We ran harmonic transition-state theory on RPBE//rev-vdW-DF2 on the dissociation of adsorbed Mo(CH2CHCHCH2)2 into adsorbed Mo(CH2CHCHCH2)(CH2CHCCH2) and H on Mo(110) and found that its log10 of the forward rate constant in s⁻¹ (200 °C) is 7.5, its log10 of the forward rate constant in s⁻¹ (300 °C) is 8.5, its log10 of the forward rate constant in s⁻¹ (400 °C) is 9.2 and its log10 of the backward rate constant in s⁻¹ (300 °C, per site at unit coverages) is 6.0.

We ran harmonic transition-state theory on optB88-vdW//rev-vdW-DF2 on the reaction Al(CH3)Br* → AlBr* + CH3* on Al-terminated D023-ZrAl3(110) (remark: the same calculation in rev-vdW-DF2 missed its lab check on barriers) and found that its log10 of the forward rate constant in s⁻¹ (200 °C) is 7.6, its log10 of the forward rate constant in s⁻¹ (300 °C) is 8.4, its log10 of the forward rate constant in s⁻¹ (400 °C) is 9.0 and its log10 of the backward rate constant in s⁻¹ (300 °C, per site at unit coverages) is 11.9.

We ran harmonic transition-state theory on r2SCAN+rVV10//rev-vdW-DF2 on the conversion of adsorbed Ru(acac)2(CO)2 into adsorbed Ru(acac)2(CO) plus adsorbed CO on Ru(10-15) covered beforehand with 5.9 O per nm² (1.69 nm² cell, acac: acetylacetonate) (remark: the same calculation in rev-vdW-DF2 missed its lab check on clean surfaces' barriers; the layer rearranges into a higher form than its reference, and a lower one may exist; the search may have missed a lower arrangement of the layer; may be too fast, as any rise to the separated fragments isn't counted) and found that its log10 of the forward rate constant in s⁻¹ (200 °C) is 11.9, its log10 of the forward rate constant in s⁻¹ (300 °C) is 12.1 and its log10 of the forward rate constant in s⁻¹ (400 °C) is 12.3.

We ran harmonic transition-state theory on optB88-vdW//rev-vdW-DF2 on the reaction of adsorbed cyclo[C(O)CCH2CHCCCH2CH2] with adsorbed O to adsorbed cyclo[C(O)CCHCHCCCH2CH2] and OH on Ir(100) (remark: the same calculation in rev-vdW-DF2 missed its lab check on barriers) and found that its log10 of the forward rate constant in s⁻¹ (200 °C, per site at unit coverages) is -0.4, its log10 of the forward rate constant in s⁻¹ (300 °C, per site at unit coverages) is 2.0, its log10 of the forward rate constant in s⁻¹ (400 °C, per site at unit coverages) is 3.7 and its log10 of the backward rate constant in s⁻¹ (300 °C, per site at unit coverages) is 1.0.

We ran harmonic transition-state theory on optB88-vdW//rev-vdW-DF2 on the reaction NH3* + I* → NH2* + HI* on Mo/Si-terminated tetragonal MoSi2(110) (remark: the same calculation in rev-vdW-DF2 missed its lab check on barriers) and found that its log10 of the forward rate constant in s⁻¹ (200 °C, per site at unit coverages) is -4.7, its log10 of the forward rate constant in s⁻¹ (300 °C, per site at unit coverages) is -1.8, its log10 of the forward rate constant in s⁻¹ (400 °C, per site at unit coverages) is 0.3 and its log10 of the backward rate constant in s⁻¹ (300 °C, per site at unit coverages) is 9.1.

When the reaction SiCl4* → SiCl3* + Cl* on Rh(100) is calculated with harmonic transition-state theory on optB88-vdW//rev-vdW-DF2 (remark: the same calculation in rev-vdW-DF2 missed its lab check on barriers; the saddle is mainly another motion than the bond's breaking; further bonds break past the saddle), the log10 of the forward rate constant in s⁻¹ (200 °C) is 10.9, the log10 of the forward rate constant in s⁻¹ (300 °C) is 11.2, the log10 of the forward rate constant in s⁻¹ (400 °C) is 11.3, the log10 of the backward rate constant in s⁻¹ (300 °C, per site at unit coverages) is -6.6 and the log10 of the reaction probability per collision from the gas (300 °C) is 0.0.

We ran harmonic transition-state theory on r2SCAN+rVV10//rev-vdW-DF2 on the surface reaction CH3CCH_ads → CH2CCH_ads + H_ads on HfN(100), Hf/N termination (remark: the same calculation in rev-vdW-DF2 missed its lab check on barriers) and found that its log10 of the forward rate constant in s⁻¹ (200 °C) is 2.6, its log10 of the forward rate constant in s⁻¹ (300 °C) is 4.3, its log10 of the forward rate constant in s⁻¹ (400 °C) is 5.5, its log10 of the backward rate constant in s⁻¹ (300 °C, per site at unit coverages) is 0.1 and its log10 of the reaction probability per collision from the gas (300 °C) is 0.0.

When the reaction Al(C2H5)2(Cp)* → Al(C2H5)2* + (Cp)* on Al-terminated NiAl(100) is calculated with harmonic transition-state theory on r2SCAN+rVV10//rev-vdW-DF2 (remark: the same calculation in rev-vdW-DF2 missed its lab check on barriers; an adsorbate's ring lies on the surface, and has nearly left its metal; no saddle was found on the path), the log10 of the forward rate constant in s⁻¹ (200 °C) is 11.8, the log10 of the forward rate constant in s⁻¹ (300 °C) is 12.4 and the log10 of the forward rate constant in s⁻¹ (400 °C) is 12.7.

We ran harmonic transition-state theory on r2SCAN+rVV10//rev-vdW-DF2 on the reaction AlHF* → AlH* + F* on Al-terminated Ni2Al3(10-11) (remark: the same calculation in rev-vdW-DF2 missed its lab check on barriers) and found that its log10 of the forward rate constant in s⁻¹ (200 °C) is 9.2, its log10 of the forward rate constant in s⁻¹ (300 °C) is 9.8, its log10 of the forward rate constant in s⁻¹ (400 °C) is 10.2 and its log10 of the backward rate constant in s⁻¹ (300 °C, per site at unit coverages) is 7.8.

We ran harmonic transition-state theory on optB88-vdW//rev-vdW-DF2 on the reaction SiICH2CHCH2* → CH2CHCH2* + SiI* on Ni/Si-terminated NiSi(010) (axes b < a < c) (remark: the same calculation in rev-vdW-DF2 missed its lab check on barriers; the saddle has no imaginary mode on a rigid slab; the barrier may be too low, as DFT didn't follow the whole path) and found that its log10 of the forward rate constant in s⁻¹ (200 °C) is 1.9, its log10 of the forward rate constant in s⁻¹ (300 °C) is 3.8, its log10 of the forward rate constant in s⁻¹ (400 °C) is 5.2 and its log10 of the backward rate constant in s⁻¹ (300 °C, per site at unit coverages) is 4.0.

When the reaction Ru(chd)(CO)* → Ru(chd)* + CO* on Al/Ru-terminated RuAl(110) (chd: 1,3-cyclohexadiene) is calculated with harmonic transition-state theory on rev-vdW-DF2 (remark: this method missed its lab check on barriers), the log10 of the forward rate constant in s⁻¹ (200 °C) is 9.5, the log10 of the forward rate constant in s⁻¹ (300 °C) is 10.3, the log10 of the forward rate constant in s⁻¹ (400 °C) is 10.8 and the log10 of the backward rate constant in s⁻¹ (300 °C, per site at unit coverages) is 8.1.

We ran harmonic transition-state theory on RPBE//rev-vdW-DF2 on the reaction AlH(iPr-amd)* → Al(iPr-amd)* + H* on Co(0001) (iPr-amd: N,N'-diisopropylacetamidinate) and found that its log10 of the forward rate constant in s⁻¹ (200 °C) is 8.7, its log10 of the forward rate constant in s⁻¹ (300 °C) is 9.4 and its log10 of the forward rate constant in s⁻¹ (400 °C) is 9.9.

We ran harmonic transition-state theory on rev-vdW-DF2 on the reaction Ti(N(CH3)2)3(Cp)* → Ti(CH3NCH2)(N(CH3)2)2(Cp)* + H* on Si-terminated C54-TiSi2(111) precovered with 8.8 Si per nm² (lateral cell area: 1.82 nm²) (remark: this method missed its lab check on clean surfaces' barriers; the barrier may be too high, as the path starts above the reactants' lowest state; the search may have missed a lower arrangement of the layer; may be too fast, as any rise to the separated fragments isn't counted) and found that its log10 of the forward rate constant in s⁻¹ (200 °C) is 4.2, its log10 of the forward rate constant in s⁻¹ (300 °C) is 5.9, its log10 of the forward rate constant in s⁻¹ (400 °C) is 7.1 and its log10 of the reaction probability per collision from the gas (300 °C) is -2.6.